Crystal & Case & Functional & Remark & Quadrupole coupling C_Q of ⁷¹Ga [MHz] \\
\hline
InGaZnO$_4$ in the amorphous phase & Ga atom (bonded to 6 O; 3.92 Å from the defect) at interstitial H (charge +1; as a hydroxyl; nearest metals Ga at 2.3 Å, In at 2.6 Å, Ga at 2.6 Å, Zn at 2.7 Å and Ga at 2.9 Å) & LAK on r2SCAN geometries & such values missed their lab check; a learned potential made the glass & -6.9 \\